single Nb-for-Ti substitution 3.1 Å under the mixed Si–Ti termination of TiSi(210), lattice constants b < c < a | RPBE on rescaled rev-vdW-DF2 geometries (remark: the same calculation in rev-vdW-DF2 missed its lab check on pure metals) | energy to replace one titanium atom with niobium using the elemental solids as reservoirs: 0.11 eV | solute segregation energy (zero at the corresponding site 5.1 Å deep, negative where this site is more stable): -0.08 eV
N-terminated ε-TaN(101̄1) with Ga in place of one N atom 2.4 Å below the surface | RPBE on rescaled rev-vdW-DF2 geometries (remark: the same calculation in rev-vdW-DF2 missed its lab check on pure metals) | substitutional formation energy of Ga on the N site, referenced to GaH₃(g) − 3/2 H₂ for Ga and NH₃(g) − 3/2 H₂ for N: 4.63 eV | solute segregation energy (zero at the corresponding site 4.8 Å deep, negative where this site is more stable): -0.75 eV